DFT results

PbGd$_{2}$ZrO$_{7}$ (Imma) | DFT-r2SCAN | magnetic moment: 0.00 μB per atom
Hf2GeSeS4 (P21/m) | DFT-r2SCAN | magnetic moment: 0.00 μB per atom
CdZn(NH$_{2}$)F$_{3}$ (Pmn2$_{1}$) | DFT-HSE06 | magnetic moment: 0.00 μB per atom
double perovskite strontium yttrium tantalate | DFT-r2SCAN | magnetic moment: 0.00 μB per atom
Ta10O11 (P4/mmm) | DFT-r2SCAN | magnetic moment: 0.00 μB per atom
Ti$_{2}$NbIn$_{2}$N$_{2}$ (R3m) | DFT-r2SCAN | magnetic moment: 0.00 μB per atom
CdMn$_{3}$Si$_{2}$O$_{8}$ (Pmn2$_{1}$) | r2SCAN+U | magnetic moment: 0.00 μB per atom
Ti$_{2}$ZnSb$_{3}$ (R3m) | DFT-r2SCAN | magnetic moment: 0.00 μB per atom
Sc6Ti6ON10 (C2/m) | DFT-r2SCAN | magnetic moment: 0.00 μB per atom
CaGa4O7 (C2/c) | DFT-HSE06 | magnetic moment: 0.00 μB per atom
Fe$_{3}$Co$_{4}$Al (Im-3m) | DFT-r2SCAN | magnetic moment: 1.86 μB per atom
Zr$_{2}$SiSeS (P4/nmm) | DFT-r2SCAN | magnetic moment: 0.00 μB per atom
GdSc$_{30}$NbTe$_{16}$S$_{32}$ (P1) | r2SCAN+rVV10 (remark: the magnetic order is undecided) | magnetic moment: 0.06 μB per atom
vanadia (I-4) | r2SCAN+rVV10 | magnetic moment: 0.00 μB per atom
magnesium aluminum oxide spinel | DFT-HSE06 | magnetic moment: 0.00 μB per atom
Nb$_{14}$Al$_{6}$BC$_{7}$ (P6$_{3}$/m) | DFT-r2SCAN | magnetic moment: 0.00 μB per atom
BaCaF4 (I41/amd) | r2SCAN+U | magnetic moment: 0.00 μB per atom
HgIn$_{14}$Ge$_{6}$S$_{28}$ (P1) | r2SCANh | magnetic moment: 0.00 μB per atom
Sc$_{2}$HfGe$_{4}$Se$_{9}$ (P-1) | r2SCAN+rVV10 | magnetic moment: 0.00 μB per atom
Cu$_{2}$CdSiTe$_{4}$ (Pmn2$_{1}$) | DFT-r2SCAN | magnetic moment: 0.00 μB per atom
RaBaCuScO$_{3}$Te (P4/nmm) | r2SCAN+rVV10 | magnetic moment: 0.00 μB per atom
W$_{2}$O$_{5}$(SO$_{4}$) (P2$_{1}$/c) | HSE06+D3 | magnetic moment: 0.00 μB per atom
Ni5Si3 (P-1) | DFT-r2SCAN | magnetic moment: 0.00 μB per atom
InO (I4/mmm) | rev-vdW-DF2 | magnetic moment: 0.00 μB per atom